Compound	Symmetry	Functional	Magnetic moment per atom [μ_B/atom]
Mn2V3AlS8	R-3m	r2SCAN+rVV10	0.29